Computed values

Ca3SiO in Imma, no. 74, phosphorus atom occupying an oxygen lattice site (P_{O}), 1 in 6 | vdW-DF (remark: doubtful: it includes the strain energy of another functional's geometry) | substitutional energy: 5.9 eV
Pb8Se3Te5 in P2/m, no. 10, bismuth atom occupying a tellurium lattice site (Bi_{Te}) (site 1 of 3), 1 in 10 | HSE | substitutional energy: 1.7 eV